Within hybrid DFT (HSE06), BeP₂Si (#33) is found to have a calculated energy gap of 1.98 eV.